Calculated properties

At the DFT (r2SCAN) level, BaAl2GeS6 (space group P1, no. 1) shows an rms displacement of Ba along the a axis at 298 K of 0.150 Å, a r.m.s. amplitude of vibration of barium parallel to the b axis at 298 K of 0.157 Å, an rms vibrational amplitude of barium in the c direction at 298 K of 0.147 Å, an rms displacement of Al along the a axis at 298 K of 0.104 Å, a r.m.s. amplitude of vibration of aluminum parallel to the b axis at 298 K of 0.099 Å and an rms vibrational amplitude of aluminum in the c direction at 298 K of 0.098 Å.